DFT results

With PBEsol, we obtain for CaIn2SnO6 (space group R-3, No. 148) a total (electronic + ionic) dielectric constant of 9.9.

Calculations on monoclinic calcium pyroniobate with PBEsol yield a total (electronic + ionic) dielectric constant of 37.7. When it is measured, the static permittivity is 45 (298 K, approximate, at 50 MHz).

Calculations on B2PN (space group I-42d, No. 122) with PBEsol yield a total (electronic + ionic) dielectric constant of 9.1.

Calculations on SnGe4SiN8 (space group I-4, No. 82) with PBEsol yield a total (electronic + ionic) dielectric constant of 13.1.